## Ca4Na4As3P (space group #215)
r2SCAN results
remark: doubtful
directional harmonic mean hole mass ⟨1/m_h*⟩⁻¹: 2.870 m_e